Computed values

Task: estimate the r²SCAN with spin–orbit coupling result for Ga2SnI6 in R3.
Answer: valence spin splitting 0.00 meV and conduction spin splitting 150 meV